DFT results

compound & space group & system & method & remark & γ$_{surf}$ [J/m²] \\
\hline
orthorhombic GaAl$_{2}$As$_{3}$ & Pmn2$_{1}$ & (100) slab, 8.0 Å film & DFT-PBEsol & - & 0.76 \\
Sc4Pd5Ag & P4/mmm & (110) surface, 7.0 Å film & DFT-HSE06 & doubtful: it includes the strain energy of another functional's geometry & 1.22 \\
tetragonal YScInN$_{3}$ & P4/nmm & (001) slab, 13.9 Å film & DFT-HSE06 & - & 0.85 \\
tetragonal Hg$_{3}$SeTe$_{2}$ & I$\bar{4}$m2 & (100) slab, 4.5 Å film & DFT-PBEsol & - & 0.15 \\
monoclinic AgCd$_{2}$GaSe$_{4}$ & Cm & (010) slab, 4.2 Å film & DFT-HSE06 & - & 0.19 \\
tetragonal SrRhGa & P4/nmm & (101) slab, 11.2 Å film & DFT-HSE06 & doubtful: it includes the strain energy of another functional's geometry & 1.03 \\
wurtzite-stannite Li$_{2}$CdGeS$_{4}$ & - & (110) slab, 10.2 Å film & DFT-HSE06 & - & 0.29 \\
monoclinic Y$_{2}$OS$_{2}$ & P2$_{1}$/c & (001) slab, 10.1 Å film & DFT (LDA) & doubtful: it includes the strain energy of another functional's geometry & 1.06 \\